We ran PET-OMat-S+D3(BJ) (machine-learned potential) on C16H11ClO (space group P1) (+2.25% uniaxial strain along [010], other dimensions held) and found that its strain energy is 0.423 meV per atom and its σ_uniaxial (tensile > 0) is 0.443 GPa.
When AgGaS2 (space group No. 156) (under uniaxial strain of +3% in the [11-20] direction, other dimensions fixed) is calculated with PBEsol, the strain energy is 4.863 meV per atom and the σ_uniaxial (tensile > 0) is 2.796 GPa.
When Bi3NiPt (space group No. 11) (under uniaxial strain of +1.5% in the [001] direction, other dimensions fixed) is calculated with PET-OMAD-S (machine-learned potential), the strain energy is 1.547 meV per atom and the σ_uniaxial (tensile > 0) is 1.414 GPa.
We ran MACE-MPA-0 (machine-learned potential) on Ir12Co2Ni (space group I4/m) (+0.8% biaxial strain in the (001) plane) and found that its strain energy is 3.056 meV per atom and its average of the two in-plane principal stresses (tension taken as positive) is 4.370 GPa.
We ran GFN1-xTB (tight binding) on As2Ga5P3 (space group No. 5) ((010)-plane biaxial strain: -2%) and found that its strain energy is 5.948 meV per atom and its average of the two in-plane principal stresses (tension taken as positive) is -2.122 GPa.
We ran GFN1-xTB (tight binding) on Al3As2GaP2 (space group No. 6) (-3% strain applied along the [010] axis) and found that its strain energy is 6.065 meV per atom and its σ_uniaxial (tensile > 0) is -3.056 GPa.
When MgTiF6 (space group P-31c) (+3% uniaxial strain along [0001], other dimensions held) is calculated with PET-MAD-S 1.6 (machine-learned potential), the strain energy is 3.706 meV per atom and the σ_uniaxial (tensile > 0) is 3.242 GPa.
We ran SevenNet-l3i5 (machine-learned potential) on CoGaNi2 (space group No. 123) ((001)-plane biaxial strain: -3%) and found that its strain energy is 13.74 meV per atom and its average of the two in-plane principal stresses (tension taken as positive) is -6.900 GPa.
When TaMoN (space group P4/nmm) (+1% uniaxial strain along [001]) is calculated with PET-OMAD-S (machine-learned potential), the strain energy is 1.795 meV per atom and the σ_uniaxial (tensile > 0) is 4.652 GPa.
We ran SevenNet-0 (machine-learned potential) on Mn5Ni (space group Amm2) (+3% uniaxial strain along [010]) and found that its strain energy is 4.407 meV per atom and its σ_uniaxial (tensile > 0) is 3.865 GPa.
When BPd2 (space group No. 58) (+2.25% biaxial strain in (001), no Poisson relaxation) is calculated with SevenNet-l3i5 (machine-learned potential), the strain energy is 14.17 meV per atom and the average of the two in-plane principal stresses (tension taken as positive) is 7.238 GPa.
We ran rev-vdW-DF2 on β-InSe ((0001)-plane biaxial strain: -1%) and found that its strain energy is 1.461 meV per atom and its average of the two in-plane principal stresses (tension taken as positive) is -0.762 GPa.
We ran r2SCAN on Al7CoCu6 (space group No. 10) (+1.5% biaxial strain in (001), no Poisson relaxation) and found that its strain energy is 5.647 meV per atom and its average of the two in-plane principal stresses (tension taken as positive) is 4.607 GPa.
We ran MACE-MPA-0 (machine-learned potential) on Sr4Sn3O10 (space group I4/mmm) (+0.8% biaxial strain in the (100) plane) and found that its strain energy is 1.610 meV per atom and its average of the two in-plane principal stresses (tension taken as positive) is 2.187 GPa.
We ran PBEsol on Cl4Cs2O2U (space group No. 12) ((010)-plane biaxial strain: +4.5%) and found that its strain energy is 8.077 meV per atom and its average of the two in-plane principal stresses (tension taken as positive) is 0.912 GPa.
When Cu4Ge2HgS2Se6Zn (space group No. 8) (+3% biaxial strain in (001), no Poisson relaxation) is calculated with PBEsol, the strain energy is 17.58 meV per atom and the average of the two in-plane principal stresses (tension taken as positive) is 4.207 GPa.